Simulation summary

At the HSE level, a substitutional W atom in cubic diamond (carbon) (-1 charge state with 1 unpaired e⁻) (remark: rough, as its electronic state depends on the k-points; the force constants are rough) shows a longitudinal force constant Φ_L(W–C) for the 4 C atoms nearest to W of 36.7 eV/Å².